Compound, Space group, Theory, Result
Sr2CeNpAs4, P2/m, r2SCAN+rVV10, nearest neighbours (Np–As) 2.90 Å; nearest neighbours (Ce–As) 2.93 Å; nearest neighbours (Sr–As) 3.16 Å
CaNi2(P2O7)2, P1, r2SCAN+U, gap slope with pressure 26.3 meV/GPa; theoretical gap slope with log volume -1.70 eV; theoretical least direct gap slope with log volume -1.71 eV; log moment slope with log volume 0.01; hydrostatic bulk modulus 64.7 GPa
TiWN2, P4/mmm, r2SCAN, volume 9.8 Å³ per atom
AuVSe2, P63/mmc, r2SCAN, Curie Weiss temperature -912 K